Mo2NiW3 (space group Amm2)
functional: DFT-LDA
remark: doubtful: it includes the strain energy of another functional's geometry
enthalpy of formation: 0.15 eV per atom

Zn2SnSe4 (space group I-4), In substituting for Sn, 1 in 5
functional: r²SCAN
a-axis lattice constant: 5.621 Å
unit cell dimension c: 11.33 Å
⟨d⟩ from the doped site to its 4 NNs: 2.594 Å
change in average atomic volume: -0.278 %

PdCuIn4 (space group I422), neutral Pd vacancy, 24-atom cell, from the pure elements
functional: PET-OMAD-S (machine-learned potential)
E_form: 1.60 eV

AsPd2Te(11-20) surface (space group P-6m2), thickness t = 4.0 Å
functional: r²SCAN+SOC
remark: doubtful
DOS near EF (about ±0.2 eV): 0.726 states/eV per atom

MnP-type PdGe (space group Pnma), (110) surface, 9.1 Å film
functional: GGA-PBEsol
γ_surf: 1.41 J m⁻²

Pt8Ti (space group I4/mmm)
functional: GGA-PBEsol
DOS near EF (about ±0.4 eV): 0.825 states/eV per atom

CoCu4Pt(10-10) surface (space group P-3m1), thickness t = 4.5 Å
functional: HSE12s
calculated E_gap: 0.00 eV

CdP2Sn chalcopyrite, Sn-site Au (Au_Sn), 1 out of 8
functional: HSE
calculated widest gap in the density of states around EF: 0.707 eV
calculated gap between the highest occupied and lowest unoccupied levels: 0.000 eV
lab value: undoped CdP2Sn (I-42d): band gap 1.14 eV

V(0 0 1) surface (space group Fd-3m), thickness t = 6.3 Å
functional: vdW-DF
remark: doubtful: it includes the strain energy of another functional's geometry
γ_surf: 2.59 J m⁻²
lab value: V (bcc, Im-3m): mean surface energy 2.5 J/m²

Br6Cu2Te (space group R-3), neutral Te-on-Cu antisite (Te_Cu), 36-site supercell
functional: r²SCAN+D3(BJ)
average nearest-neighbor outward relaxation at the defect site: 0.335 Å
max. displacement of host atoms: 0.399 Å

CoFe2NSn (space group P4/mmm), neutral vacancy on the Fe sublattice (V_Fe), 30-site supercell
functional: GGA-PBEsol
remark: doubtful: the average over energy may be far from the value at the Fermi level itself, and can even change the other way
DOS near EF (about ±0.4 eV): 0.914 states/eV per atom

CsI3Yb(0 0 1) surface (space group Pnma), thickness t = 16.6 Å
functional: HSE
remark: 4f levels left out
E_vac − E_VBM: 6.93 eV

ordered Ta0.5Nb0.5V5 (space group C2/m)
functional: WC
remark: doubtful: it includes the strain energy of another functional's geometry
enthalpy of mixing ΔH_mix from the Cmmm end members NbV5 and TaV5: 0.555 meV/atom

Ti6CSb2 (space group Fm-3m)
functional: r²SCAN
DOS near EF (about ±0.2 eV): 0.936 states/eV per atom

CrS6Sb2 (space group C2/m), freestanding sheet, 1-layer slab
functional: rVV10
cleavage energy Ecl: 0.37 J m⁻²

AuBaMg(1 0 0) surface (space group P4/nmm), thickness t = 13.4 Å
functional: GGA-PBEsol
γ_surf: 0.65 J m⁻²